First-principles data

A surface N atom (bonded to 3 Al, and to C of the adsorbate; level with the adsorbate-free surface's top heavy atom) beside intact adsorbed acetic acid on pristine AlN (10-10) facet (coverage 1.08 × 10¹⁴ cm⁻²) was studied in r2SCAN+rVV10 (remark: at best metastable, as a reacted form is lower), where its shortest bond length N-Al equals 1.87 Å, its longest bond length N-Al equals 1.93 Å and its bond length N-C (to the adsorbate) equals 1.53 Å.